DFT results

A Si–H defect pair (Si$_{\mathrm{Hf}}$–H$_{\mathrm{i}}$) in monoclinic hafnium oxide (P2$_{1}$/c) (charge -1, C1 symmetry, local vibrational mode: the 3rd highest of 6) was studied in PBEsol at r²SCAN's lattice (remark: its lab check passed, but had no case like this), where its ν$_{harm}$ equals 908 cm-1.
The band of the C-C stretch of CH3 bonded to C (mixed with the wag of CH2 bonded to C and Si; one mode per cell) at the reacting site after the step Si-H* + Si(nPr)(OMe)3 → Si-Si(nPr)(OMe)2* + MeOH on Si(100)-(2×1), with one H on each dimer atom (1.2 nm² cell) was studied in rev-vdW-DF2 (remark: the product may have lower forms), where its ν̃_harm equals 1023 cm-1.
Interstitial H next to interstitial H in 2H-MoS2 (P63/mmc) (2H polytype, at the measured lattice, charge 0, Ci symmetry, local vibrational mode: the 2nd highest of 4, mainly a rattling of the whole H2 molecule) was studied in r2SCAN, where its ν$_{harm}$ equals 704 cm-1 and its harmonic vibrational frequency of the doubly deuterated defect (both H → D) equals 519 cm-1.
Within r²SCAN+rVV10, the band of the Si-H stretch of SiH2 bonded to two O (2 modes per cell) at the reacting site after the step O-H* + O-SiH3* → (O)2SiH2* + H2 (earlier: SiH3(NiPr2) binds at O-H and loses NiPr2 as HNiPr2) on a-SiO$_{2}$ terminated by OH at an areal density of 4.1 nm⁻² (1.5 nm² surface cell) (remark: such values missed their lab check in r2SCAN+rVV10; one small patch, and a learned potential made the glass; the product may have lower forms) is found to have a mean harmonic wavenumber weighted by IR intensity of 2290 cm-1, a 0→1 transition wavenumber (Morse oscillator estimate) of 2218 cm-1 and a harmonic freq. (deuterated, H → D) of 1647 cm-1.
Within ωB97X-D3(BJ), gaseous RuOF (name: fluorooxoruthenium) (remark: a ground state's spin is unsure) is found to have a harmonic frequency ω_1 (of 3 modes, lowest first) of 148 cm-1, a harmonic frequency ω_2 (of 3 modes, lowest first) of 655 cm-1 and a harmonic frequency ω_3 (of 3 modes, lowest first) of 1123 cm-1.
The band of the O-H stretch of hydrogen-bonded OH bonded to two Al (the lower in wavenumber of 2 such; one mode per cell) at the reacting site after the step O-H* + Hf(OMe)4 → O-Hf(OMe)3* + MeOH on hydroxylated α-Al$_{2}$O$_{3}$(0001) slab bearing 15.3 bridging OH per square nanometer of surface (1.4 nm² surface cell) was studied in r²SCAN+rVV10 (remark: such values missed their lab check in r2SCAN+rVV10; the product may have lower forms), where its ν̃_harm equals 3289 cm-1 and its harmonic freq. (deuterated, H → D) equals 2400 cm-1.
Within ωB97X-D3(BJ), gaseous ScFCl2⁺ (doublet, cation of: dichlorofluoroscandium) is found to have a harmonic frequency ω_1 (of 6 modes, lowest first) of 92 cm-1, a harmonic frequency ω_2 (of 6 modes, lowest first) of 102 cm-1, a harmonic frequency ω_3 (of 6 modes, lowest first) of 216 cm-1, a harmonic frequency ω_4 (of 6 modes, lowest first) of 306 cm-1, a harmonic frequency ω_5 (of 6 modes, lowest first) of 435 cm-1 and a harmonic frequency ω_6 (of 6 modes, lowest first) of 799 cm-1.
A H–O defect pair (H$_{\mathrm{i}}$–O$_{\mathrm{i}}$) in monoclinic gallium oxide (charge +1, at a 3-fold site of O, C1 symmetry, local vibrational mode: the 2nd highest of 4, a bend or wag of H across its bond to O) was studied in r2SCAN, where its ν$_{harm}$ equals 1281 cm-1, its harmonic mode frequency ω (80-site supercell, Brillouin zone sampled at one point) equals 1283 cm-1 and its harmonic vibrational frequency of the deuterated defect (H → D) equals 927 cm-1.
A gain peak (mostly the symmetric C-H stretch of CH3 bonded to Si) in the infrared difference spectrum (after less before, reacting groups only, field normal to the surface, 20 cm-1 line width) of the step O-H* + SiMe3(NMe2) → O-SiMe3* + HNMe2 on OH/H-terminated Ge(100)-(2×1) (one of each per dimer, all OH on the same side of the dimer row) (1.3 nm² surface cell) was studied in r²SCAN+rVV10 (remark: the product may have lower forms), where its ν̃_harm equals 3013 cm-1.
Within r2SCAN, B replacing Si (B$_{\mathrm{Si}}$) in beta-silicon nitride (charge -1, Cs symmetry, local vibrational mode: the 3rd highest of 3, mostly of atoms other than the defect's B, in a phonon gap) (remark: its lab check passed, but had no case like this; may lie within the host's longitudinal optical band) is found to have a ν$_{harm}$ of 775 cm-1.
A Sr–H defect pair (Sr$_{\mathrm{Zr}}$–H$_{\mathrm{i}}$) in monoclinic zirconia (P2$_{1}$/c) (charge -1, C1 symmetry, local vibrational mode: the 2nd highest of 2, a bend or wag of H across its bond to O) was studied in HSE06 at r²SCAN's lattice (remark: the structure may be metastable in r2SCAN), where its ν$_{harm}$ equals 1096 cm-1.
Within PBEsol, the band of the Hf-Cl stretch of Cl bonded to Hf and Ru (2 modes per cell) at the reacting site after the step HfCl4 → HfCl3* + Cl* on bare Ru(0001) (1.0 nm² cell) (remark: such values missed their lab check in r2SCAN+rVV10; the product may have lower forms) is found to have a mean harmonic wavenumber weighted by IR intensity of 309 cm-1.